DFT results

With r2SCAN, we obtain for GaN: the GaN(10−10) surface with 1 Mg and 1 O added, structure 7d8cf4 an E − E_initial of -0.11 eV.